Calculated properties

formula, space group, case, method, remark, result
Al4As3Sb, Cm, "In substituting for Al (site 3 of 6), 1 in 24", LDA, doubtful: it includes the strain energy of another functional's geometry, substitution energy 0.42 eV
FeNiPt₂(100) surface, "I-4m2, #119", 3.7 Å film, GGA-PBEsol, -, work function φ 5.17 eV